First-principles data

According to hybrid DFT (HSE06), W on Hf's site in HfO2 (Pca21) (in its lowest form at each charge) (remark: the supercell may bias an open shell's anisotropy; not checked against measurements) has a lowest principal value of the elastic dipole (positive if it expands the crystal) (charge 0) of -4.3 eV, a middle principal value of the elastic dipole (positive if it expands the crystal) (charge 0) of -3.2 eV and a highest principal value of the elastic dipole (positive if it expands the crystal) (charge 0) of -3.0 eV.
According to hybrid DFT (HSE06), an interstitial Si atom (Si_i) in CuAu-I ordered In0.5Ga0.5As (chemically ordered alloy, most stable configuration on the diffusion path) (remark: a rival form or path lies close; not checked against measurements) has a lowest principal value of the elastic dipole (positive if it expands the crystal) (charge +2, Fermi level at the valence band top) of 7.7 eV, a middle principal value of the elastic dipole (positive if it expands the crystal) (charge +2, Fermi level at the valence band top) of 12.2 eV and a highest principal value of the elastic dipole (positive if it expands the crystal) (charge +2, Fermi level at the valence band top) of 12.2 eV.
At the DD-r2SCAN level, an Ag substitutional (AgSi) in Si (lowest formation energy configuration for each q) shows a lowest principal value of the elastic dipole (positive if it expands the crystal) (charge -2, Fermi level at the valence band top) of -2.0 eV, a middle principal value of the elastic dipole (positive if it expands the crystal) (charge -2, Fermi level at the valence band top) of 4.8 eV and a highest principal value of the elastic dipole (positive if it expands the crystal) (charge -2, Fermi level at the valence band top) of 4.8 eV.
According to DD-r2SCAN, the F–vacancy complex (FO–VIn) in bixbyite In2O3 (Ia-3, No. 206) (lowest formation energy configuration for each q) (remark: not checked against measurements) has a lowest principal value of the elastic dipole (positive if it expands the crystal) (charge -2, Fermi level at the valence band top) of 4.5 eV, a middle principal value of the elastic dipole (positive if it expands the crystal) (charge -2, Fermi level at the valence band top) of 6.4 eV and a highest principal value of the elastic dipole (positive if it expands the crystal) (charge -2, Fermi level at the valence band top) of 12.0 eV.